Calculated properties

Formula	Space group	System	Functional	Remark	Result
MnMg$_{3}$Se$_{2}$Te$_{2}$	R3m, No. 160	-	HSE06	not the ground state; without LO-TO splitting	highest optical phonon frequency at Γ 313 cm⁻¹
tetragonal BaTiN2	P4/nmm, #129	-	PBEsol	-	Debye temperature from elastic constants 390.2 K
Al2S2Se	I41md	on the lattice of Ga2S2Se	HSE06	-	theoretical bandgap 3.86 eV
ZnBaAsH	P3m1, No. 156	-	PBEsol	-	average volume per atom 19.8 Å^3/atom
CdSe	P42/mnm	-	PBEsol	-	lowest zone-centre optic mode frequency (negative when imaginary) 12.64 cm⁻¹
ordered ZnGa$_{1.5}$In$_{0.5}$O$_{4}$	R$\bar{3}$m, No. 166	-	r2SCAN	-	volumetric mass density 6.339 g/cm3; ⟨d$_{NN}$⟩ 2.000 Å; a-axis length 5.946 Å; c-axis length 14.96 Å; In-site bond length averaged over the 6 nearest neighbours 2.133 Å
Ti$_{5}$NbC$_{6}$	P$\bar{3}$m1, No. 164	-	PET-OMAD-S (machine-learned potential)	-	enthalpy of formation -0.89 eV atom⁻¹
Mo$_{4}$RuNb	Cmm2, No. 35	-	OFR2	-	mean density of states in a window of roughly ±0.2 eV centred on E$_{F}$ 1.010 states/eV per atom
In$_{2}$Ga$_{2}$P$_{3}$Bi	Cmm2, No. 35	-	M06-SX	-	theoretical minimum vertical band gap 0.293 eV
ZnCd$_{5}$Se$_{3}$Te$_{3}$	P3m1, No. 156	-	PBEsol	doubtful: the gap is so narrow that the bands may be inverted	electron band mass 0.05 m₀
CsKH4N2	Pm	-	PBEsol	-	average volume per atom 16.0 Å^3/atom
NiRhSc$_{2}$	P4/mmm, No. 123	-	PBEsol	-	Debye temperature from elastic constants 372.4 K